Calculated properties

Within DFT-PBEsol, Co3N (P6322) (-0.75% uniaxial strain along [0001]) is found to have a mean density of states in a window of roughly ±0.2 eV centred on EF of 1.202 states/eV per atom, a near-EF spin polarization of -42.47 %, a largest local spin magnetic moment μ_spin of 0.842 Bohr magnetons, a strain-induced change in total energy of 0.344 meV atom⁻¹ and a longitudinal stress in uniaxial tension (+) or compression (−) of -1.628 GPa.
tetragonal TaNi2Cu (I-4m2) was studied in DFT (LDA), where its mean density of states in a window of roughly ±0.2 eV centred on EF equals 0.939 states/eV per atom and its average electron speed at the Fermi level equals 2.079 10⁵ m/s.
TiZr2 (I4/mmm) (on the lattice of HfZr2) was studied in DFT (LDA), where its mean density of states in a window of roughly ±0.2 eV centred on EF equals 1.921 states/eV per atom and its average electron speed at the Fermi level equals 2.460 10⁵ m/s.
Within r²SCAN+SOC, cubic MgAg2In (Fm-3m) is found to have a mean density of states in a window of roughly ±0.2 eV centred on EF of 0.200 states/eV per atom and an average electron speed at the Fermi level of 14.37 10⁵ m/s.
Within r²SCAN+rVV10, cubic MnRh2Ga (Fm-3m) is found to have a mean density of states in a window of roughly ±0.2 eV centred on EF of 0.592 states/eV per atom, an average electron speed at the Fermi level of 3.085 10⁵ m/s, a near-EF spin polarization of 64.99 % and a largest local spin magnetic moment μ_spin of 3.813 Bohr magnetons.
NiAs-type RhBi (P63/mmc) was studied in vdW-DF, where its mean density of states in a window of roughly ±0.2 eV centred on EF equals 0.749 states/eV per atom and its average electron speed at the Fermi level equals 5.574 10⁵ m/s.
Ba2LuWO6 (C2/m) was studied in AM05, where its mean density of states in a window of roughly ±0.2 eV centred on EF equals 0.285 states/eV per atom.
Within DFT-r2SCAN, monoclinic Zr2CoSi2 (C2/m) (+1.6% uniaxial strain along [010], other dimensions held) is found to have a mean density of states in a window of roughly ±0.2 eV centred on EF of 0.674 states/eV per atom, a strain-induced change in total energy of 3.318 meV atom⁻¹ and a longitudinal stress in uniaxial tension (+) or compression (−) of 4.147 GPa.
tetragonal Cu2PdZn3 (P4/mmm) was studied in rVV10, where its mean density of states in a window of roughly ±0.2 eV centred on EF equals 0.299 states/eV per atom.
Within DFT-HSE06, orthorhombic SrCaPt2Ga (Imm2) is found to have a mean density of states in a window of roughly ±0.2 eV centred on EF of 0.287 states/eV per atom.
cubic AgNi4Sn (F-43m) (on the lattice of AgCu4Sn) was studied in PBEsol+SOC, where its mean density of states in a window of roughly ±0.2 eV centred on EF equals 1.200 states/eV per atom.
Within DFT-HSE06, tetragonal TiTaNbAl5 (P4/mmm) is found to have a mean density of states in a window of roughly ±0.2 eV centred on EF of 0.221 states/eV per atom, a shear modulus (VRH average) of 84.04 GPa, an E_VRH of 208.5 GPa, an elastic modulus C11 of 207.4 GPa, an elastic modulus C12 of 141.8 GPa and an elastic modulus C13 of 65.70 GPa.
Within vdW-DF2, cubic ScMoCr4 (F-43m) is found to have a mean density of states in a window of roughly ±0.2 eV centred on EF of 0.708 states/eV per atom.
tetragonal Mg3Ca (I4/mmm) (on the lattice of Mg3Y) was studied in r²SCAN+SOC, where its mean density of states in a window of roughly ±0.2 eV centred on EF equals 0.575 states/eV per atom.
orthorhombic CoMo3 (Immm) was studied in r²SCAN+rVV10, where its mean density of states in a window of roughly ±0.2 eV centred on EF equals 0.745 states/eV per atom, its average electron speed at the Fermi level equals 4.578 10⁵ m/s, its near-EF spin polarization equals 6.83 % and its largest local spin magnetic moment μ_spin equals 1.840 Bohr magnetons.
monoclinic CoPt3 (C2/m) (+2.4% biaxial strain in the (001) plane) was studied in PBEsol+SOC, where its mean density of states in a window of roughly ±0.2 eV centred on EF equals 1.279 states/eV per atom, its largest local spin magnetic moment μ_spin equals 2.010 Bohr magnetons and its largest absolute orbital contribution to an atom's magnetic moment equals 0.073 Bohr magnetons. In the lab, unstrained CoPt3 (L1_2 ordered, Pm-3m) shows an ordered moment of 1.64 μB (for Co, bulk, chemically ordered, polarized neutron scattering).
Within rMS-RPBEl, hexagonal SrCdSn (P6_3mc) is found to have a mean density of states in a window of roughly ±0.2 eV centred on EF of 0.102 states/eV per atom.
Within WC, orthorhombic NbRuIrCo (Pmmm) (+0.8% biaxial strain in the (001) plane) is found to have a mean density of states in a window of roughly ±0.2 eV centred on EF of 0.861 states/eV per atom and an average electron speed at the Fermi level of 4.030 10⁵ m/s.
rhombohedral In2Ga3N3Bi2 (R3m) was studied in DFT-PBEsol, where its mean density of states in a window of roughly ±0.2 eV centred on EF equals 0.305 states/eV per atom.
ScPt2In (P63/mmc) was studied in TM, where its mean density of states in a window of roughly ±0.2 eV centred on EF equals 0.596 states/eV per atom.
Within DFT-PBEsol, WMoPt2 (P4/mmm) (on the lattice of WMoRh2) is found to have a mean density of states in a window of roughly ±0.2 eV centred on EF of 0.971 states/eV per atom.
trigonal NbReS3Se (P3m1) was studied in r²SCAN+D3(BJ), where its mean density of states in a window of roughly ±0.2 eV centred on EF equals 0.577 states/eV per atom, its near-EF spin polarization equals 0.67 %, its shear modulus (VRH average) equals 25.60 GPa, its E_VRH equals 66.15 GPa, its elastic modulus C11 equals 139.3 GPa and its elastic modulus C12 equals 85.30 GPa.
Within DFT (LDA), tetragonal Co2Cu2Al (I4/mmm) is found to have a mean density of states in a window of roughly ±0.2 eV centred on EF of 1.111 states/eV per atom, a near-EF spin polarization of -55.23 % and a largest local spin magnetic moment μ_spin of 0.517 Bohr magnetons.
cubic LuCo4Au (F-43m) was studied in vdW-DF (remark: doubtful), where its mean density of states in a window of roughly ±0.2 eV centred on EF equals 1.334 states/eV per atom.
tetragonal BaLaCuO4 (I4mm) was studied in MS1, where its mean density of states in a window of roughly ±0.2 eV centred on EF equals 0.268 states/eV per atom.
Within HISS, PtPd (P63/mmc) is found to have a mean density of states in a window of roughly ±0.2 eV centred on EF of 1.028 states/eV per atom and an average electron speed at the Fermi level of 4.706 10⁵ m/s.
tetragonal MoPdNi2Ge2 (P4mm) was studied in DFT (LDA), where its mean density of states in a window of roughly ±0.2 eV centred on EF equals 0.843 states/eV per atom.
cubic Ca2PdAu (Fm-3m) (+1% biaxial strain in the (110) plane) was studied in DFT-r2SCAN, where its mean density of states in a window of roughly ±0.2 eV centred on EF equals 0.459 states/eV per atom, its average electron speed at the Fermi level equals 7.014 10⁵ m/s, its strain-induced change in total energy equals 1.344 meV atom⁻¹ and its mean in-plane stress σ∥ (positive = tensile) equals 0.897 GPa.
Within WC, tetragonal TaNbSi2As2 (P4mm) is found to have a mean density of states in a window of roughly ±0.2 eV centred on EF of 0.227 states/eV per atom.
Within BLYP, MgPt5 (Cmmm) is found to have a mean density of states in a window of roughly ±0.2 eV centred on EF of 0.823 states/eV per atom.
orthorhombic Rh3Ag (Cmmm) (on the lattice of Pd3Ag) was studied in r²SCAN+D3(BJ), where its mean density of states in a window of roughly ±0.2 eV centred on EF equals 1.718 states/eV per atom and its average electron speed at the Fermi level equals 3.065 10⁵ m/s.
Within DFT-HSE06, Sc4Sb2AsTe (Cmmm) is found to have a mean density of states in a window of roughly ±0.2 eV centred on EF of 0.287 states/eV per atom, a shear modulus (VRH average) of 47.46 GPa, an E_VRH of 117.9 GPa, a Poisson's ratio (Hill) of 0.242, a longitudinal acoustic velocity (polycrystalline average) of 5.071 km s⁻¹ and a polycrystalline transverse sound velocity of 2.958 km s⁻¹.